First-principles data

Task: estimate the r²SCAN result for a dilute Sb solute in MgNi2Sn (Fm-3m) (remark: it replaces Sn; with a chemical potential of -0.49 eV for the replaced atom).
Answer: dissolution energy from the elemental solute -0.40 eV

Task: estimate the r²SCAN result for As at infinite dilution in dinickel phosphide (Ni2P) (P-62m, No. 189) (remark: it replaces P; with a chemical potential of -0.6 eV for the replaced atom).
Answer: dissolution energy from the elemental solute 0.15 eV